Computed values

| Compound | Symmetry | Case | Method | Result |
|---|---|---|---|---|
| monoclinic Al2CoIr | P21, #4 | - | DFT-PBE | density of states N(E) averaged over approximately E_F ± 0.2 eV 0.600 states/eV per atom |
| rhombohedral AlBiS3 | R3c, #161 | at 1 gigapascals | DFT-PBEsol | volumetric strain -1.552 % |
| tetragonal AgCuF6Mn | P42nm, #102 | - | PBE+U | total magnetic moment per atom 0.3 μ_B/atom |
| trigonal Br2Cu | P-3m1, #164 | - | DFT (LDA) | total magnetic moment per atom 0.3 μ_B/atom |
| trigonal CdPbSeTe | P3m1, #156 | - | DFT-PBE | mass per unit volume 5.810 g cm⁻³; nearest-neighbor distance averaged over all atoms 2.853 Å; lattice constant a 4.451 Å; lattice parameter c 8.765 Å; mean Pb-site bond distance (CN = 4) 3.131 Å |
| cubic K2NbO6Ta | Fm-3m, #225 | - | LAK | formation enthalpy -3.0 eV atom⁻¹ |
| trigonal NbSSe | P-3m1, #164 | - | rev-vdW-DF2 | lattice constant a 3.389 Å; lattice parameter c 12.23 Å; mass per unit volume 5.566 g cm⁻³; nearest-neighbor distance averaged over all atoms 2.519 Å |
| cubic NbP | Fm-3m, #225 | - | DFT-PBEsol | formation enthalpy -0.7 eV atom⁻¹ |
| Ga2BP3 | Imm2 | - | r2SCAN+D4 | electron effective mass 0.33 m₀ |
| trigonal MgN2Sn | P3m1, #156 | - | SevenNet-l3i5 (machine-learned potential) | Voigt–Reuss–Hill shear modulus 51.80 GPa; isotropic Young's modulus in the Voigt–Reuss–Hill (VRH) scheme 133.6 GPa; elastic stiffness c11 189.7 GPa; elastic stiffness c12 86.13 GPa; elastic stiffness c13 57.80 GPa; elastic stiffness c33 174.8 GPa |
| rhombohedral Bi2F12LiNa | R-3m, #166 | - | SevenNet-0 (machine-learned potential) | mean atomic volume 19 Å³ per atom |
| BaSrCaMgGe2O8 | P3m1 | - | HSE06@PBE | calculated E_g 5.3 eV |